We ran PET-OMat-S (machine-learned potential) on Ga₂Al₃P₂As₃ (010) (Cm) (t_film = 4.0 Å) and found that its surface energy γ is 0.6 J m⁻².